First-principles data

HSE06 hybrid DFT run on orthorhombic RbNaRuO₄ in Pnna finished: calculated smallest direct band-gap energy E_g,dir = 2.33 eV
HSE06 hybrid DFT run on monoclinic Ba₈Mn₈O₂₁ in C2 finished: calculated smallest direct band-gap energy E_g,dir = 2.69 eV, calculated band gap including spin-orbit coupling = 2.64 eV